Relaxed structures from a DFT study of these cases:
- an O vacancy with 2 N in place of 2 O beside it near the interface of orthorhombic Hf0.5Zr0.5O2(100) on amorphous SiO2
- an O vacancy near the interface of orthorhombic Hf0.5Zr0.5O2(100) on amorphous SiO2

They can include metastable forms and reference structures, such as a clean host or a free molecule. Learned potentials proposed many of the starting structures, and made any amorphous part.

A periodic cell (Hf25N2O171Si37Zr25, charge +2), relaxed in r2SCAN:
260
Lattice="11.3069 0 0 0.0483 11.343 0 0 0 25.8547" pbc="T T T"
O 9.666 7.993 0.014
O 11.184 10.265 0.004
O 6.717 1.066 0.153
O 2.86 5.99 0.186
O 4.938 7.636 0.241
O 9.289 1.882 0.294
O 0.307 6.757 0.343
O 7.25 8.826 0.266
O 4.854 4.092 0.415
O 2.429 10.897 0.355
Zr 2.422 1.823 0.922
Zr 9.099 4.116 0.935
Hf 1.074 4.933 0.872
Hf 3.546 9.281 1.03
Zr 11.286 8.609 1.172
Zr 4.641 5.823 1.293
Zr 6.822 10.689 1.255
Hf 10.467 0.6 1.408
Hf 5.912 2.767 1.359
Hf 8.225 7.4 1.411
O 8.793 10.724 1.74
O 4.249 1.584 1.778
O 10.906 3.696 1.821
O 6.584 6.195 1.881
O 1.852 8.444 1.884
O 0.931 1.094 2.447
O 7.689 3.328 2.437
O 2.03 3.422 2.417
O 5.328 10.099 2.422
O 8.891 5.612 2.602
O 9.913 7.932 2.563
O 6.495 1.025 2.74
O 3.242 5.601 2.701
O 4.158 7.939 2.678
O 11.042 10.234 2.685
O 5.293 4.014 3.023
O 0.711 6.132 2.969
O 7.481 8.667 2.997
O 3.009 10.739 3.047
O 9.789 1.614 3.103
Zr 4.602 0.518 3.611
Zr 0.264 2.854 3.59
Zr 7.055 5.119 3.649
Zr 2.408 7.334 3.606
Zr 9.263 9.704 3.706
Hf 7.957 1.821 4.001
Hf 3.424 4.08 4.014
Hf 10.31 6.306 4.006
Hf 5.638 8.605 3.971
Hf 1.257 10.889 3.977
O 3.483 1.987 4.475
O 10.328 4.24 4.524
O 5.831 6.545 4.516
O 1.249 8.805 4.53
O 8.092 11.11 4.547
O 0.51 1.286 5.037
O 7.3 3.559 5.077
O 2.752 5.823 5.145
O 9.567 8.099 5.058
O 5.061 10.353 5.068
O 1.665 3.568 5.228
O 6.158 1.313 5.32
O 8.453 5.835 5.251
O 3.932 8.099 5.304
O 10.702 10.388 5.288
O 4.687 4.263 5.727
O 0.177 6.535 5.743
O 6.953 8.832 5.713
O 2.477 11.083 5.742
O 9.164 2.018 5.762
Zr 2.294 1.806 6.273
Zr 9.12 4.089 6.281
Zr 4.57 6.354 6.271
Zr 0.056 8.642 6.263
Zr 6.861 10.916 6.283
Hf 10.346 0.626 6.616
Hf 5.879 2.89 6.64
Hf 1.37 5.144 6.643
Hf 8.119 7.445 6.589
Hf 3.659 9.704 6.635
O 4.135 1.787 7.236
O 10.943 4.027 7.197
O 6.402 6.279 7.218
O 1.913 8.611 7.206
O 8.671 10.825 7.213
O 0.811 1.117 7.613
O 9.873 7.965 7.633
O 3.144 5.66 7.713
O 5.42 10.258 7.74
O 7.623 3.482 7.758
O 6.553 1.182 7.936
O 1.972 3.384 7.909
O 8.802 5.697 7.869
O 4.316 7.959 7.919
O 11.013 10.197 7.887
O 9.75 1.813 8.388
O 5.269 4.013 8.432
O 0.777 6.32 8.371
O 7.501 8.541 8.378
O 3.059 10.813 8.403
Zr 0.157 2.874 8.915
Zr 6.966 5.253 8.913
Zr 2.49 7.473 8.86
Zr 9.192 9.734 8.934
Zr 4.756 0.682 8.959
Hf 10.234 6.46 9.163
Hf 1.202 10.827 9.163
Hf 7.905 1.996 9.345
Hf 3.447 4.012 9.275
Hf 5.684 8.772 9.327
O 10.509 4.473 9.937
O 1.252 8.755 9.874
O 8.328 0.042 10.025
O 3.492 1.942 9.996
O 0.57 1.216 10.132
O 5.965 6.739 10.13
O 2.736 5.839 10.247
O 9.647 8.119 10.2
O 8.449 5.964 10.364
O 10.701 10.346 10.45
O 5.009 10.499 10.405
O 6.184 1.479 10.507
O 7.28 3.771 10.496
O 3.894 8.24 10.523
O 1.615 3.499 10.557
O 7.094 9.199 10.877
O 4.546 4.285 11.001
O 9.254 2.308 11.054
O 2.173 10.897 11.064
O 0.104 6.663 11.225
Zr 2.141 1.543 11.514
Zr 9.079 4.314 11.486
Zr 4.322 6.416 11.513
Hf 7.944 7.538 11.632
Zr 0.092 8.71 11.572
Hf 9.973 0.482 11.651
Hf 1.231 5.122 11.668
Zr 6.786 11.167 11.666
Hf 3.633 9.765 12.058
Hf 5.877 3.367 12.282
O 0.188 1.569 12.62
O 9.303 8.572 12.625
O 8.396 0.001 12.689
O 10.898 4.184 12.67
O 2.698 5.763 12.827
O 5.625 5.392 12.871
O 8.761 5.949 12.886
O 3.362 0.614 12.971
O 5.997 1.417 13.039
O 6.412 7.686 12.988
N 1.958 8.73 13.035
O 10.868 10.399 13.05
N 3.344 8.06 13.18
O 5.31 10.437 13.163
O 1.831 3.291 13.27
O 7.791 3.767 13.326
Si 0.228 2.922 13.472
O 4.34 3.184 13.56
Si 4.801 0.58 13.779
Si 9.893 9.386 13.893
Si 5.958 6.533 14.028
Si 8.282 5.097 14.209
Si 3.049 3.555 14.427
Si 3.112 6.507 14.371
O 11.036 8.329 14.403
Si 1.306 8.579 14.693
O 11.005 2.825 14.932
O 4.655 6.783 14.891
O 7.097 5.905 14.961
O 2.95 4.985 15.082
O 8.874 9.611 15.109
O 1.917 7.193 15.207
O 4.696 0.77 15.386
O 9.376 5.01 15.378
O 2.728 2.414 15.532
O 0.299 0.468 15.904
O 1.488 9.608 15.938
Si 10.982 1.894 16.253
Si 4.011 1.898 16.381
O 4.96 3.222 16.525
O 9.545 7.431 16.519
O 9.436 1.671 16.634
Si 9.115 8.989 16.62
Si 9.573 5.842 16.789
Si 0.521 10.525 16.876
O 10.405 9.793 17.188
O 7.415 3.136 17.284
O 0.469 2.688 17.403
O 10.92 5.201 17.41
O 7.733 9.186 17.451
Si 5.953 3.632 17.745
O 3.613 1.41 17.87
Si 8.61 2.258 17.895
O 8.472 5.55 17.901
O 5.984 5.198 18.178
Si 11.066 3.842 18.297
O 1.073 11.06 18.307
O 7.998 1.029 18.735
O 9.639 3.188 18.751
Si 7.297 5.823 18.95
Si 7.094 8.927 18.947
O 5.519 2.739 19.016
O 5.485 9.04 19.229
Si 4.227 1.828 19.336
O 7.376 7.385 19.304
O 0.687 4.161 19.548
O 1.268 6.806 19.722
Si 0.411 10.854 19.795
O 10.184 11.309 19.756
Si 8.547 0.086 19.931
O 7.866 9.984 19.904
O 0.499 9.273 20.02
O 4.69 0.488 20.085
O 7.485 5.041 20.349
O 3.289 2.634 20.4
O 3.062 8.688 20.385
Si 1.19 5.366 20.466
Si 1.53 8.174 20.557
Si 4.668 8.752 20.623
O 1.082 0.314 21.006
O 2.679 5.09 20.992
O 5.124 4.29 21.204
O 8.243 0.831 21.316
Si 3.607 3.867 21.44
O 5.165 7.396 21.364
Si 6.637 4.575 21.645
Si 4.721 0.136 21.672
O 0.198 5.484 21.743
O 5.044 9.899 21.707
O 1.08 7.926 22.102
O 7.319 3.219 22.179
O 3.312 0.435 22.359
O 5.856 1.008 22.42
Si 7.35 1.623 22.374
Si 1.719 0.602 22.465
O 6.538 5.724 22.796
Si 0.454 6.626 22.86
Si 5.481 6.955 22.892
O 3.412 3.617 23.036
O 1.4 2.085 23.061
O 1.243 10.908 23.622
O 4.117 6.605 23.688
O 10.396 6.805 23.699
O 8.105 1.391 23.793
O 6.18 8.159 23.756
O 1.606 6.202 23.899
Si 2.489 2.795 24.077
Si 2.845 6.911 24.672
O 3.275 1.686 24.944
O 2.673 8.446 25.161
Si 5.879 8.649 25.246
Si 1.137 11.093 25.211
Si 7.917 1.902 25.278
Si 10.168 6.447 25.272
O 1.847 3.555 25.428
O 10.656 4.784 25.489
O 7.422 3.404 25.647
O 5.206 10.081 25.626
O 0.584 1.213 25.759
O 8.624 5.903 25.834

A periodic cell (Hf25N2O171Si37Zr25), relaxed in r2SCAN:
260
Lattice="11.3069 0 0 0.0483 11.343 0 0 0 25.8547" pbc="T T T"
O 9.661 7.981 0.012
O 6.708 1.054 0.144
O 2.853 5.984 0.176
O 4.928 7.63 0.236
O 9.284 1.868 0.277
O 0.311 6.756 0.33
O 7.243 8.819 0.258
O 4.857 4.095 0.394
O 2.42 10.896 0.35
Zr 2.402 1.813 0.934
Zr 9.092 4.104 0.938
Hf 1.071 4.939 0.915
Hf 3.54 9.297 1.07
Zr 11.283 8.599 1.176
Hf 5.895 2.761 1.35
Zr 4.633 5.817 1.296
Zr 6.821 10.682 1.26
Hf 10.455 0.588 1.408
Hf 8.216 7.388 1.41
O 8.789 10.713 1.721
O 4.239 1.574 1.76
O 10.895 3.672 1.812
O 6.58 6.183 1.866
O 1.846 8.426 1.877
O 0.924 1.073 2.432
O 7.677 3.307 2.421
O 2.012 3.402 2.414
O 5.317 10.07 2.405
O 8.88 5.597 2.592
O 9.908 7.912 2.558
O 6.477 1.006 2.725
O 3.21 5.573 2.672
O 4.149 7.907 2.666
O 11.029 10.221 2.675
O 0.692 6.101 2.94
O 5.281 4.012 2.997
O 7.477 8.657 2.977
O 3.002 10.707 2.998
O 9.776 1.598 3.086
Zr 4.594 0.498 3.613
Zr 0.249 2.835 3.602
Zr 2.406 7.311 3.618
Zr 7.05 5.102 3.653
Zr 9.263 9.681 3.718
Hf 7.943 1.801 4.001
Hf 3.415 4.063 4.013
Hf 10.3 6.286 4.013
Hf 5.639 8.578 3.966
Hf 1.254 10.866 3.97
O 3.474 1.973 4.436
O 10.318 4.223 4.511
O 5.825 6.52 4.486
O 1.237 8.784 4.506
O 8.085 11.09 4.518
O 0.499 1.262 5.009
O 5.059 10.324 5.032
O 7.29 3.541 5.06
O 2.739 5.795 5.117
O 9.556 8.08 5.053
O 1.658 3.543 5.218
O 6.155 1.29 5.293
O 8.458 5.815 5.252
O 3.92 8.064 5.263
O 10.708 10.364 5.281
O 9.158 2 5.737
O 4.683 4.24 5.703
O 0.18 6.521 5.713
O 6.949 8.797 5.688
O 2.488 11.068 5.684
Zr 2.288 1.782 6.275
Zr 9.102 4.066 6.304
Zr 4.565 6.332 6.277
Zr 0.047 8.622 6.276
Zr 6.857 10.892 6.285
Hf 10.333 0.61 6.622
Hf 5.866 2.864 6.643
Hf 1.35 5.12 6.647
Hf 8.109 7.426 6.611
Hf 3.651 9.672 6.612
O 4.134 1.763 7.181
O 10.927 3.99 7.172
O 6.412 6.245 7.178
O 1.901 8.584 7.171
O 8.674 10.795 7.176
O 0.805 1.107 7.579
O 9.875 7.945 7.632
O 7.616 3.444 7.743
O 3.12 5.645 7.662
O 5.405 10.218 7.675
O 6.545 1.144 7.894
O 1.957 3.371 7.895
O 8.791 5.687 7.899
O 4.301 7.932 7.854
O 11.013 10.191 7.896
O 0.73 6.306 8.342
O 3.042 10.798 8.314
O 9.726 1.778 8.362
O 5.257 3.991 8.417
O 7.498 8.561 8.361
Zr 2.471 7.432 8.842
Zr 4.75 0.617 8.941
Zr 0.141 2.846 8.928
Zr 6.962 5.219 8.935
Zr 9.221 9.719 8.95
Hf 10.212 6.472 9.222
Hf 1.232 10.802 9.183
Hf 3.437 3.948 9.285
Hf 5.688 8.697 9.303
Hf 7.886 1.933 9.357
O 1.238 8.754 9.848
O 3.484 1.919 9.891
O 10.487 4.466 9.918
O 5.868 6.662 9.955
O 8.348 11.3 10.005
O 0.539 1.181 10.086
O 2.696 5.753 10.173
O 9.56 8.129 10.205
O 5.024 10.405 10.301
O 6.162 1.366 10.443
O 8.403 5.952 10.438
O 3.809 8.159 10.397
O 1.594 3.456 10.534
O 7.265 3.713 10.484
O 10.722 10.346 10.53
O 9.256 2.271 11.016
O 6.96 9.041 11.008
O 2.347 10.929 10.966
O 4.51 4.158 11.063
O 0.106 6.689 11.198
Zr 2.151 1.511 11.468
Zr 9.071 4.282 11.495
Zr 4.346 6.356 11.455
Hf 1.234 5.129 11.63
Zr 0.173 8.751 11.65
Hf 9.923 0.463 11.713
Zr 6.654 11.094 11.666
Hf 8.034 7.526 11.83
Hf 3.595 9.409 12.089
Hf 5.884 3.445 12.366
O 8.254 0.023 12.637
O 0.225 1.583 12.581
O 10.909 4.161 12.616
O 5.936 5.581 12.677
O 9.499 8.542 12.669
O 2.627 5.856 12.775
O 5.9 1.466 13.014
O 8.885 5.869 12.953
N 4.157 7.672 12.976
N 1.756 9.155 12.966
O 3.261 1.044 13.075
O 5.057 10.526 13.132
O 10.699 10.581 13.234
O 1.863 3.392 13.254
O 7.885 3.683 13.324
Si 0.287 2.937 13.427
O 6.944 7.802 13.473
O 4.46 3.514 13.735
Si 4.671 0.685 13.763
Si 9.933 9.391 13.995
Si 6.054 6.589 14.053
Si 8.329 5.01 14.241
Si 3.319 6.588 14.276
Si 3.033 3.714 14.445
O 11.115 8.425 14.572
Si 1.407 8.791 14.611
O 11.041 2.85 14.887
O 7.074 5.677 14.965
O 2.261 7.524 15.044
O 2.808 5.148 15.054
O 4.796 6.58 15.05
O 8.841 9.572 15.154
O 4.654 0.863 15.388
O 9.405 4.962 15.45
O 2.716 2.565 15.552
O 0.239 0.508 15.92
O 1.565 9.745 15.946
Si 10.963 1.953 16.217
Si 3.985 1.996 16.378
O 9.406 1.779 16.591
O 4.944 3.301 16.585
O 9.533 7.416 16.567
Si 9.131 8.978 16.652
Si 9.566 5.831 16.829
Si 0.529 10.569 16.871
O 10.433 9.789 17.199
O 7.4 3.184 17.342
O 0.452 2.721 17.388
O 10.917 5.232 17.489
O 7.765 9.192 17.513
Si 5.94 3.684 17.794
O 3.581 1.484 17.869
Si 8.606 2.291 17.892
O 8.474 5.557 17.964
Si 11.067 3.846 18.321
O 5.978 5.238 18.27
O 1.056 11.117 18.316
O 8.02 1.021 18.695
O 9.646 3.18 18.784
Si 7.31 5.845 19.013
Si 7.101 8.935 18.986
O 5.513 2.761 19.055
O 5.484 9.027 19.233
Si 4.206 1.858 19.334
O 7.404 7.406 19.383
O 0.705 4.136 19.573
O 1.256 6.799 19.721
Si 0.405 10.869 19.792
O 10.169 11.293 19.79
Si 8.535 0.11 19.927
O 0.512 9.283 19.991
O 7.824 10.023 19.952
O 4.648 0.497 20.065
O 3.284 2.654 20.425
O 7.501 5.056 20.411
O 3.056 8.672 20.39
Si 1.19 5.362 20.473
Si 1.516 8.172 20.547
Si 4.66 8.747 20.622
O 1.069 0.32 21.013
O 2.682 5.111 21.006
O 5.121 4.31 21.243
O 8.233 0.907 21.284
O 5.165 7.401 21.371
Si 3.602 3.885 21.465
Si 4.7 0.146 21.651
Si 6.631 4.595 21.692
O 0.193 5.483 21.744
O 5.026 9.91 21.692
O 1.039 7.938 22.085
O 7.3 3.24 22.244
O 3.301 0.444 22.355
O 5.843 1.017 22.388
Si 7.334 1.639 22.378
Si 1.708 0.612 22.471
O 6.532 5.748 22.834
Si 0.442 6.633 22.858
Si 5.468 6.974 22.908
O 1.388 2.094 23.063
O 3.391 3.632 23.056
O 1.237 10.908 23.618
O 4.103 6.618 23.685
O 10.383 6.794 23.697
O 8.087 1.361 23.788
O 6.159 8.19 23.754
O 1.606 6.225 23.882
Si 2.472 2.799 24.097
Si 2.835 6.926 24.682
O 3.26 1.68 24.94
O 2.666 8.459 25.164
Si 1.13 11.084 25.211
Si 7.909 1.888 25.274
Si 10.166 6.436 25.277
Si 5.862 8.654 25.256
O 1.836 3.552 25.446
O 10.658 4.781 25.5
O 7.419 3.393 25.628
O 5.194 10.085 25.631
O 0.57 1.203 25.747
O 8.619 5.89 25.825
O 11.181 10.247 25.847

A periodic cell (Hf25N2O171Si37Zr25, charge -3, net moment 1 μB), relaxed in r2SCAN:
260
Lattice="11.3069 0 0 0.0483 11.343 0 0 0 25.8547" pbc="T T T"
O 11.203 10.242 0.047
O 2.887 5.979 0.125
O 9.697 7.968 0.055
O 6.753 1.006 0.188
O 9.326 1.851 0.233
O 4.949 7.603 0.21
O 7.283 8.791 0.244
O 0.378 6.789 0.292
O 4.875 4.072 0.358
O 2.463 10.904 0.367
Zr 9.134 4.098 0.913
Zr 2.414 1.841 0.97
Hf 1.109 4.992 0.996
Hf 3.572 9.293 1.078
Zr 11.285 8.585 1.23
Zr 4.642 5.782 1.29
Zr 6.861 10.611 1.323
Hf 10.473 0.624 1.45
Hf 5.913 2.758 1.366
Hf 8.219 7.332 1.468
O 8.836 10.769 1.734
O 4.248 1.579 1.763
O 10.964 3.62 1.777
O 6.598 6.151 1.785
O 1.877 8.428 1.856
O 7.688 3.297 2.416
O 2.046 3.398 2.444
O 5.267 10.079 2.385
O 0.958 1.081 2.459
O 9.026 5.509 2.481
O 3.152 5.579 2.62
O 4.171 7.892 2.649
O 9.899 7.935 2.606
O 11.05 10.242 2.694
O 6.476 1.002 2.761
O 5.259 4.06 2.94
O 0.679 6.129 2.906
O 7.452 8.849 2.878
O 3.002 10.712 3.02
O 9.794 1.628 3.106
Zr 4.593 0.499 3.627
Zr 0.266 2.864 3.626
Zr 7.115 5.17 3.62
Zr 2.43 7.332 3.628
Zr 9.281 9.726 3.737
Hf 7.943 1.84 4.031
Hf 3.447 4.089 4.015
Hf 10.274 6.317 4.024
Hf 5.661 8.581 3.966
Hf 1.264 10.894 3.997
O 3.506 1.998 4.437
O 10.356 4.238 4.507
O 5.791 6.545 4.46
O 1.247 8.803 4.48
O 8.115 11.129 4.531
O 0.521 1.298 5.032
O 5.084 10.338 5.018
O 7.312 3.574 5.078
O 2.771 5.823 5.102
O 9.569 8.122 5.071
O 1.696 3.57 5.23
O 8.532 5.82 5.247
O 3.931 8.102 5.246
O 6.197 1.303 5.341
O 10.739 10.401 5.281
O 6.987 8.812 5.636
O 9.19 2.025 5.748
O 4.691 4.25 5.704
O 0.212 6.541 5.688
O 2.5 11.099 5.705
Zr 2.324 1.825 6.296
Zr 9.126 4.084 6.324
Zr 4.596 6.36 6.282
Zr 0.093 8.643 6.288
Zr 6.873 10.895 6.299
Hf 10.378 0.651 6.634
Hf 8.145 7.435 6.605
Hf 3.66 9.685 6.621
Hf 5.886 2.9 6.662
Hf 1.385 5.16 6.664
O 6.463 6.218 7.076
O 1.941 8.572 7.128
O 4.157 1.748 7.167
O 10.976 3.996 7.167
O 8.697 10.853 7.166
O 0.848 1.149 7.604
O 9.924 7.963 7.64
O 5.412 10.248 7.639
O 7.652 3.439 7.73
O 3.163 5.672 7.677
O 4.304 7.987 7.845
O 11.047 10.242 7.839
O 2.013 3.408 7.928
O 8.81 5.713 7.87
O 6.55 1.171 7.985
O 0.77 6.282 8.337
O 7.519 8.588 8.287
O 9.776 1.797 8.417
O 5.263 3.96 8.412
O 3.074 10.819 8.372
Zr 6.972 5.239 8.931
Zr 2.535 7.45 8.936
Zr 9.234 9.745 8.912
Zr 4.764 0.644 8.965
Zr 0.206 2.919 8.976
Hf 10.252 6.464 9.221
Hf 1.231 10.842 9.168
Hf 5.709 8.695 9.301
Hf 7.946 1.95 9.37
Hf 3.45 4.03 9.351
O 1.206 8.799 9.636
O 5.768 6.62 9.656
O 10.35 4.4 9.851
O 3.51 1.948 9.953
O 8.322 11.313 9.969
O 0.591 1.232 10.117
O 2.761 5.793 10.217
O 9.589 8.171 10.208
O 5.197 10.477 10.231
O 7.319 3.723 10.431
O 8.452 5.99 10.433
O 10.727 10.381 10.391
O 3.924 8.177 10.499
O 1.616 3.542 10.626
O 6.191 1.478 10.652
O 7.065 8.98 10.921
O 4.673 4.253 11.049
O 0.107 6.668 11.033
O 2.197 10.839 11.141
O 9.182 2.231 11.155
Zr 2.18 1.552 11.516
Zr 9.062 4.302 11.521
Zr 4.406 6.388 11.51
Zr 0.279 8.746 11.518
Hf 10.017 0.428 11.674
Zr 6.754 10.977 11.69
Hf 8.276 7.595 11.827
Hf 1.295 5.313 11.897
Hf 5.906 3.068 12.152
O 6.394 6.418 12.164
Hf 3.317 9.494 12.41
O 10.862 4.021 12.539
O 0.277 1.505 12.629
O 8.484 11.144 12.602
O 3.559 1.089 12.91
N 3.023 5.852 12.873
O 9.921 8.23 12.873
O 8.806 5.856 13.021
O 10.98 10.385 13.007
O 5.238 10.434 13.08
O 6.134 1.314 13.192
O 4.65 7.845 13.197
O 1.902 3.296 13.271
O 7.46 3.86 13.259
Si 0.295 2.904 13.41
O 7.327 8.344 13.516
Si 6.125 7.31 13.553
O 4.573 3.484 13.654
Si 4.82 0.526 13.775
O 0.74 5.913 13.815
Si 10.31 9.314 14.033
N 2.585 9.883 14.112
Si 7.814 5.216 14.15
Si 3.157 3.592 14.383
Si 2.241 6.155 14.367
O 6.516 6.111 14.636
O 11.058 2.725 14.877
O 0.206 8.717 14.914
O 9.143 9.636 15.127
Si 1.816 8.943 15.216
O 2.79 4.888 15.268
O 2.431 7.432 15.336
O 4.762 0.682 15.413
O 2.859 2.377 15.453
O 8.681 5 15.508
O 0.33 0.307 15.987
Si 11.075 1.796 16.185
Si 4.082 1.843 16.341
O 9.468 7.38 16.489
O 9.513 1.632 16.586
O 5.057 3.149 16.556
Si 9.161 8.974 16.611
Si 9.394 5.788 16.732
O 1.696 9.54 16.78
O 10.796 5.042 17.076
Si 0.478 10.512 17.161
O 0.554 2.655 17.314
O 7.495 3.069 17.376
O 7.719 9.161 17.403
O 10.352 9.742 17.421
Si 6.024 3.566 17.771
O 3.646 1.414 17.864
Si 8.721 2.175 17.871
Si 11.093 3.828 18.118
O 8.62 5.561 18.125
O 6.072 5.143 18.173
O 0.682 0.053 18.514
O 8.15 0.907 18.681
O 9.753 3.1 18.725
Si 7.04 8.909 18.871
Si 7.32 5.802 19.008
O 5.549 2.723 19.069
O 5.43 9.052 19.176
Si 4.221 1.84 19.333
O 0.675 4.336 19.343
O 7.287 7.378 19.283
O 1.296 6.904 19.693
O 7.755 9.94 19.893
Si 8.428 0.032 20.002
O 0.593 9.386 20.022
Si 0.281 10.954 19.996
O 4.658 0.513 20.125
O 10.031 11.166 20.243
O 3.279 2.66 20.391
O 7.464 5.061 20.431
Si 1.165 5.441 20.38
O 3.091 8.722 20.459
Si 1.549 8.242 20.573
Si 4.699 8.789 20.622
O 2.63 5.096 20.935
O 0.974 0.444 21.146
O 7.892 0.87 21.247
O 5.074 4.356 21.209
O 5.225 7.44 21.347
Si 3.562 3.897 21.441
Si 4.66 0.158 21.712
Si 6.578 4.607 21.702
O 0.173 5.542 21.659
O 5.094 9.942 21.696
O 1.022 7.972 22.083
O 7.219 3.247 22.263
O 3.232 0.374 22.364
Si 7.196 1.652 22.442
O 5.686 1.091 22.541
Si 1.669 0.647 22.58
O 6.512 5.758 22.836
Si 0.445 6.641 22.836
Si 5.479 7.011 22.899
O 3.371 3.655 23.031
O 1.389 2.136 23.145
O 4.095 6.652 23.622
O 10.401 6.791 23.692
O 6.181 8.207 23.744
O 1.205 10.914 23.68
O 8.049 1.357 23.78
O 1.636 6.221 23.815
Si 2.502 2.841 24.151
Si 2.842 6.938 24.657
O 3.299 1.705 24.947
O 2.693 8.47 25.125
Si 7.917 1.855 25.299
Si 10.197 6.447 25.291
Si 5.896 8.639 25.268
Si 1.145 11.078 25.28
O 1.877 3.579 25.494
O 10.714 4.809 25.525
O 7.424 3.361 25.627
O 5.224 10.066 25.634
O 0.603 1.21 25.778
O 8.643 5.886 25.773
